First-principles data

clean Mo(110), reaction Mo(PhEt)2 → C16H19Mo* + H* (by C-H scission; Mo(PhEt)2 = bis(ethylbenzene)molybdenum) at a full inhibitor layer of pyridine (bound by pyridine → C5H4N* + ½ H2; 4.6 per nm²), 1.54 nm² supercell / r2SCAN+rVV10 / Bader partial charge on the reacting Mo atom in the transition-state structure: 0.27 e / Bader partial charge on the reacting C atom in the transition-state structure: -0.25 e / Bader partial charge on the reacting H atom in the transition-state structure: -0.17 e